Calculated properties

Compound  Symmetry  Case  Theory  Result
magnesium zirconium nitride MgZrN2  R-3m, #166  -  DFT (r2SCAN)  theoretical density 5.21 g/cc; ΔE vs. competing phases 12 meV/atom; E_coh per atom 5.84 eV/atom
B8FMg2Sc6  P-3m1, #164  -  DFT (r2SCAN)  largest {hkl} Wulff area fraction 70 %; elongation of the equilibrium crystal shape 1
Mg2O4Si  R-3, #148  -  DFT (r2SCAN)  net magnetization 0.00 Bohr magnetons per atom
lithium hafnium nitride LiHf2N3  P-3m1, #164  -  DFT (r2SCAN)  net magnetization 0.00 Bohr magnetons per atom
ordered Hg0.25Cd0.75O  Cmmm, #65  -  hybrid DFT (HSE06)  calculated Eg^dir 0.79 eV; calculated E_gap with SO coupling 0.53 eV
Cd7InP16  P1  -  r2SCANh  calculated energy gap 0.78 eV
ordered Cs0.5Li0.5Sn  P1, #1  -  r2SCAN+rVV10  B0 16 GPa
Mg2CdAs2  P42/nmc  no spin  DFT (r2SCAN)  heat of formation -0.59 eV/atom